Calculated properties

PBEsol predicts that Ag2Al2STe3 (space group P1) (P1 order with 42% unlike pairs) has a computed bandgap of 0.86 eV.
LAK gives YbOCl (space group No. 166) (under uniaxial strain of -3% in the [112̄0] direction) a m_e* of 1.20 m₀.
rev-vdW-DF2 predicts that Ru₃PtNiAl₅ (space group No. 99) has a computed bandgap of 0.00 eV.
HSE06 predicts that Cd₆ZnS₂Se₅ (space group No. 160) (-3.6% equibiaxial strain in (0001)) has a computed smallest direct gap of 1.474 eV.